Rh3CoNi12 in P4/mmm | PBEsol | single-crystal elastic constant C13: 190.4 GPa | single-crystal elastic constant C33: 320.4 GPa | single-crystal elastic constant C44: 148.3 GPa | highest spin moment of any atom: 1.811 μB | Poisson's ratio (Hill): 0.302
Y2PoTe in No. 123 | optPBE-vdW | B_0: 57 GPa
CaRh2GaGe (calcium rhodium gallium germanide) in No. 107, (100) face, 10.4 Å film | PBEsol | work function: 4.14 eV
B6P5Sb in No. 8, neutral point defect Sb(P) (site 4 of 5), 48-atom cell, from the pure elements | PBEsol (remark: doubtful: the cell isn't fully relaxed) | formation energy: 2.24 eV
Ga6Al2P3As5 in No. 6, neutral point defect Va(P) (site 2 of 3), 32-atom cell, from the pure elements | r2SCAN | formation energy: 3.84 eV
Hf2TaS2Se4 in No. 156, neutral point defect Va(Ta), 36-atom cell | r2SCAN+D3(BJ) | average outward movement of the atoms coordinating the defect site: 0.022 Å | max. displacement of host atoms: 0.130 Å
Y2AuCuSi2 (yttrium gold copper silicide) in No. 187 | PET-MAD-S 1.6 (machine-learned potential) | single-crystal elastic constant C44: 55.20 GPa | Poisson's ratio (Hill): 0.269 | longitudinal wave velocity of the polycrystalline aggregate: 4.845 km/s | isotropic aggregate V_S: 2.723 km/s | θ_D from the mean sound velocity: 333.8 K
Zn2HfO4 in C2/m | r2SCAN | a-axis lattice constant: 11.03 Å | length of lattice vector b: 3.248 Å | cell parameter along the c axis: 5.210 Å
Pb4O2SBr2 in No. 12 | HSE06 | effective mass of electrons: 0.27 mₑ
intermetallic TaV2Fe3 in No. 123 | PBEsol | DOS near E_F (about ±0.4 eV): 1.065 states/eV per atom
La2YGaN (lanthanum yttrium gallium nitride) in No. 123, neutral point defect Va(N), 30-atom cell | r2SCAN | average outward movement of the atoms coordinating the defect site: 0.048 Å | max. displacement of host atoms: 0.104 Å
γ-elemental iron, point defect Pt(Fe), 1 in 27 | optB88-vdW | DOS near E_F (about ±0.4 eV): 1.362 states/eV per atom | degree of spin polarisation around E_F: -47.71 % | total spin moment m_s of the cell: 68.28 μB | highest spin moment of any atom: 2.613 μB
BaCaAu2 in P4/mmm | r2SCAN | a-axis lattice constant: 3.821 Å | cell parameter along the c axis: 7.502 Å
TiGa2F8 (titanium gallium fluoride) in No. 12, (010) face, 10.3 Å film | LDA | CBM depth below vacuum: 5.63 eV
intermetallic FeCoPt in No. 107, (110) face, 3.8 Å film | PBEsol | DOS near E_F (about ±0.2 eV): 1.208 states/eV per atom | degree of spin polarisation around E_F: -67.81 % | highest spin moment of any atom: 3.040 μB
CrRu3 in P-6m2, (11-20) surface, 4.0 Å film | r2SCAN | work function: 4.35 eV
intermetallic Mn2ZnGa in No. 225 | r2SCAN | volume: 14.2 Å^3/atom
Mn3Fe2Co6Ge in Imm2 | PBEsol | magnetic moment: 1.89 μ_B/atom
intermetallic ZrVRh6 in No. 123, point defect W(V), 1 in 4 | PBEsol | substitution energy: 0.20 eV
MgFe6Ge4, (0001) film, about 13 Å thick (on the ordered crystal's own axes), with Si for the outermost Ge | HSE06 (remark: doubtful) | work function: 4.99 eV
Zr2V3Cr in R-3m, Ta substituting for V, 1 in 12 | rVV10 | DOS near E_F (about ±0.4 eV): 1.414 states/eV per atom
Mg2Cd4Se5Te in No. 1, point defect I(Se) (site 5 of 5), 1 in 20 | r2SCAN+D3(BJ)-ATM | calculated largest energy gap near the Fermi level: 1.358 eV | calculated highest occupied to lowest unoccupied eigenvalue gap: 0.000 eV
intermetallic TiAgAl2 in No. 123, neutral point defect Ti(Ag), 32-atom cell | PBEsol+DMFT | largest screened d-shell local moment in the paramagnetic phase: 0.616 μB | largest instantaneous d-shell magnetic moment: 1.764 μB
MgZn6O7 in R3, neutral O vacancy (site 2 of 3), 28-atom cell | r2SCAN | average outward movement of the atoms coordinating the defect site: -0.159 Å | max. displacement of host atoms: 0.250 Å
Pt5P2 (platinum phosphide) in No. 15, (001) face, 3.7 Å film | HSE06 (remark: doubtful: it includes the strain energy of another functional's geometry) | E_surf: 1.43 J m⁻²
SrPb2F6 in Immm, (001) surface, 12.4 Å film | HSE06 | calculated energy band gap: 5.49 eV
intermetallic MgRuIn2 in No. 63 | r2SCAN+rVV10 | DOS near E_F (about ±0.2 eV): 0.277 states/eV per atom
Nb2VSe4 (niobium vanadium selenide) in No. 12, (010) face, 6.9 Å film | MACE-MPA-0 (machine-learned potential) (remark: not the ground state) | E_surf: 0.77 J m⁻²
NiNbP2 in P63/mmc, (10-10) surface, 11.6 Å film | r2SCAN | work function: 4.97 eV
AlB2P2As in No. 119, (100) face, 5.2 Å film | PBEsol+D3(BJ) (remark: doubtful: it includes the strain energy of another functional's geometry) | E_surf: 1.64 J m⁻²
CoSnF6 (cobalt tin fluoride) in No. 148, (10-10) face, 7.6 Å film | r2SCAN | E_surf: 0.82 J m⁻²
HfZr3Sb2P2 in P3m1 | r2SCAN | volume: 21.1 Å^3/atom